Simulation summary

At the DD-PBE0 on HSE06 geometries level, Cu_Ge in tetragonal germanium dioxide (charge -1, spin 1, about D2h symmetry, nucleus: O with 2 Ge at 1.84 Å and 1 Cu at 1.96 Å, 1.96 Å from the atom with the most spin, mean of 2 alike) shows a ¹⁷O Fermi contact term of -42.7 MHz, an anisotropic ¹⁷O hyperfine coupling constant b (A∥ = a + 2b) of -10.0 MHz, a ¹⁷O quadrupole coupling constant of 8.39 MHz and a Voronoi spin population of the atom of 0.109 electrons.
At the DD-PBE0 on HSE06 geometries level, the (F_O–Fᵢ) defect complex in monoclinic hafnium oxide (charge -1, spin 1/2, on the O site with 3 Hf at a mean 2.08 Å, about C1 symmetry, nucleus: O with 4 Hf at 2.12 to 2.30 Å, 2.12 Å from the atom with the most spin) shows a ¹⁷O Fermi contact term of -2.90 MHz, an anisotropic ¹⁷O hyperfine coupling constant b (A∥ = a + 2b) of -5.57 MHz, a ¹⁷O quadrupole coupling constant of 0.29 MHz and a Voronoi spin population of the atom of 0.078 electrons.
At the r2SCAN on HSE06 geometries level, the (Hᵢ–Hᵢ) defect complex in α-quartz silica (space group P3₂21, No. 154) (charge -1, spin 1/2, about C2 symmetry, nucleus: O with 2 Si at 1.58 to 1.69 Å, 2.61 Å from the atom with the most spin, mean of 2 alike) (remark: this charge is never the stable one; in a test radical the isotropic part was over 25% off the all-electron value) shows a ¹⁷O Fermi contact term of -6.97 MHz and an anisotropic ¹⁷O hyperfine coupling constant b (A∥ = a + 2b) of -3.87 MHz.
According to PBEsol on HSE06 geometries, Zr_Al in α-alumina (space group R3̄c, No. 167) (charge -1, spin 1, about C3 symmetry, nucleus: O with 4 Al at 1.84 to 2.00 Å, 3.2 Å from the atom with the most spin, mean of 3 alike) has a ¹⁷O Fermi contact term of -8.28 MHz, an anisotropic ¹⁷O hyperfine coupling constant b (A∥ = a + 2b) of -0.73 MHz, a ¹⁷O quadrupole coupling constant of 2.07 MHz and a Voronoi spin population of the atom of 0.024 electrons.
According to HSE06, the (Li_Zn–N_O) defect complex in IGZO (space group P2/m, No. 10) (Ga and Zn ordered in rows, charge +3, spin 1/2, on the O site with 2 Ga and 2 Zn at a mean 1.99 Å, about C1 symmetry, nucleus: O with 1 N at 1.32 Å and 2 In at 2.22 to 2.46 Å, 1.32 Å from the atom with the most spin) has a ¹⁷O Fermi contact term of -22.1 MHz, an anisotropic ¹⁷O hyperfine coupling constant b (A∥ = a + 2b) of -35.3 MHz, a ¹⁷O quadrupole coupling constant of -11.1 MHz, a nuclear quadrupole coupling asymmetry η of 0.33, a Voronoi spin population of the atom of 0.193 electrons and a s-projected spin magnetization within the atom's PAW sphere of 0.003 electrons.
At the r2SCAN on HSE06 geometries level, N on O's site next to a vacancy of O in wurtzite ZnO (space group P63mc) (charge +2, spin 1/2, about Cs symmetry, nucleus: O with 4 Zn at 1.94 to 1.97 Å, 3.29 Å from the atom with the most spin, mean of 2 alike) (remark: in a test radical the isotropic part was over 25% off the all-electron value) shows a ¹⁷O Fermi contact term of -1.17 MHz and an anisotropic ¹⁷O hyperfine coupling constant b (A∥ = a + 2b) of -2.65 MHz.
According to DD-PBE0 on HSE06 geometries, the (N_O–Hᵢ) defect complex in monoclinic zirconia (space group P2₁/c, No. 14) (charge +1, spin 1/2, on the O site with 3 Zr at a mean 2.09 Å, about C1 symmetry, nucleus: O with 3 Zr at 2.06 to 2.16 Å, 2.64 Å from the atom with the most spin) (remark: this charge is never the stable one) has a ¹⁷O Fermi contact term of -20.2 MHz, an anisotropic ¹⁷O hyperfine coupling constant b (A∥ = a + 2b) of -14.4 MHz, a ¹⁷O quadrupole coupling constant of -1.10 MHz and a Voronoi spin population of the atom of 0.086 electrons.
At the r2SCAN on HSE06 geometries level, the (Vac_O–Vac_O) defect complex in A-type lanthanum oxide (charge -3, spin 3/2, on the O site with 4 La at a mean 2.39 Å and the O site with 4 La at a mean 2.39 Å, about C2h symmetry, nucleus: O with 6 La at 2.66 to 2.77 Å, 2.77 Å from the atom with the most spin, mean of 2 alike) (remark: the ground state is unsure; in a test radical the isotropic part was over 25% off the all-electron value) shows a ¹⁷O Fermi contact term of -2.27 MHz and an anisotropic ¹⁷O hyperfine coupling constant b (A∥ = a + 2b) of -0.43 MHz.